Calculated properties

[r2SCAN] Ba2Ag5LaSe5S (Cm), +1% biaxial strain in the (010) plane: εs = 14.7
[PBEsol] Pb₃CdSe₄ (lead cadmium selenide) (#12), (010) in-plane biaxial strain of -0.75% (remark: doubtful): εs = 84.8
[r2SCAN] Sn₆SiO₈ (#216): εs = 14.3
[PBEsol] double perovskite strontium aluminum niobate, +4.5% uniaxial strain parallel to [111]: εs = 35.9 [experiment: unstrained Sr2AlNbO6 (Fm-3m): static permittivity 19 (ceramic, at 8.3 GHz, sintered in oxygen)]
[r2SCAN] yttrium fluoroselenide (#186), same cell size and shape as BiSeF: εs = 15.5
[PBEsol] Cs4SSe (R-3m): εs = 7.0
[r2SCAN+D3(BJ)] Ba₂SnS₄ (barium tin sulfide) (#40): εs = 10.5
[PBEsol] Sr₃BaH₄N₄ (#44) (remark: doubtful): εs = 14.8